Simulation summary

We ran r²SCAN+SOC on tetragonal Ba<sub>5</sub>O<sub>2</sub>Sb<sub>2</sub> (No. 123) (remark: The undoped crystal's own electrons and holes change the coefficient by 10 μV/K or more up to 10¹⁸ per cm³ at 600 K and up to 10¹⁹ at 900 K, and the second set's often at heavier doping and lower temperature too. Those values hang on the gap, and on giving electrons and holes the same relaxation time. r2SCAN usually makes a gap too narrow. HSE06 gives these bands a gap of 0.68 eV) and found that its thermoelectric power of the undoped crystal parallel to the a axis at 300 K is 328 uV/K, its thermoelectric power of the undoped crystal parallel to the a axis at 600 K is 179 uV/K, its thermoelectric power of the undoped crystal parallel to the a axis at 900 K is 115 uV/K, its intrinsic Seebeck coefficient along the c axis at 300 K is -537 uV/K, its intrinsic Seebeck coefficient along the c axis at 600 K is -302 uV/K and its intrinsic Seebeck coefficient along the c axis at 900 K is -226 uV/K.

We ran r²SCAN+rVV10 on trigonal At<sub>2</sub>Ti (No. 164) and found that its root-mean-square displacement of titanium along the c axis at 298 K is 0.137 Å, its u<sub>rms</sub>,⊥c(Ti, 298 K) is 0.137 Å, its root-mean-square displacement of astatine along the c axis at 298 K is 0.133 Å and its u<sub>rms</sub>,⊥c(At, 298 K) is 0.131 Å.

We ran r²SCAN+SOC on valence-band holes in cubic Ba<sub>2</sub>GaO<sub>6</sub>Ta (No. 225) and found that its thermoelectric power at 600 K and a carrier density of 1e+18 cm⁻³ is 818 uV/K, its thermoelectric power at 600 K and a carrier density of 1e+19 cm⁻³ is 620 uV/K, its thermoelectric power at 600 K and a carrier density of 1e+20 cm⁻³ is 421 uV/K and its thermoelectric power at 600 K and a carrier density of 1e+21 cm⁻³ is 225 uV/K.

When CB electrons in monoclinic Be<sub>2</sub>MgTe<sub>3</sub> (No. 9) is calculated with r²SCAN+SOC, the thermoelectric power at 300 K and a carrier density of 1e+18 cm⁻³ is -375 uV/K, the thermoelectric power at 300 K and a carrier density of 1e+19 cm⁻³ is -188 uV/K, the thermoelectric power at 300 K and a carrier density of 1e+20 cm⁻³ is -79 uV/K and the thermoelectric power at 300 K and a carrier density of 1e+21 cm⁻³ is -28 uV/K.